| Compound | Space group | System | Method | E_form [eV atom⁻¹] | experimental value |
|---|---|---|---|---|---|
| orthorhombic CdCu2Nd2 | Cmmm | - | r2SCAN | -0.28 | - |
| β-I2Zr | - | - | r2SCAN+rVV10 | -1.05 | I2Zr (phase not stated): formation enthalpy = -259 kJ/mol, or -0.895 eV/atom (298 K) |
| tetragonal AuF4Li | P42/m | - | r2SCAN | -1.87 | - |
| rhombohedral Li5S4Y | R3m | - | r2SCAN | -1.72 | - |
| orthorhombic Br6Cl14Cs10Cu9 | Immm | - | r2SCAN | -1.42 | - |
| orthorhombic BC2Fe7 | Cmc21 | - | PBE | -0.04 | - |
| orthorhombic B3NiW3 | Cmcm | - | r2SCAN | -0.44 | - |
| LuAuIn | P-62m | no spin | r2SCAN | -0.80 | - |